Calculated properties

When Ta on Sn's site next to Zn on Sn's site in rutile SnO2 [P42/mnm] (charge +1, spin 1, about C1 symmetry, nucleus: Sn with 6 O at 2.03 to 2.07 Å, 4.7 Å from the atom with the most spin) is calculated with PBEsol on HSE06 geometries (remark: not a gapped ground state in this method; the isotropic part lacks core polarization), the Fermi contact term of the ¹¹⁹Sn hyperfine interaction is 28.5 MHz and the ¹¹⁹Sn dipolar hyperfine coupling T (A∥ = a_iso + 2T) is -0.12 MHz.